| formula | symmetry | method | theoretical band gap [eV] | lab value |
|---|---|---|---|---|
| BiAlPAs | No. 156 | DFT (LDA) | 0.00 | - |
| ordered Hg₀.₂₅Zn₀.₇₅S | No. 156 | HSE06@PBE | 1.73 | - |
| ZrSSe | P2/m | DFT-HSE06 | 1.14 | ZrSSe (P-3m1): band gap 1.46 eV (single crystal, n-type, approximate) |
| NaH₄BO₄ | No. 14 | PBE+D3 | 5.14 | - |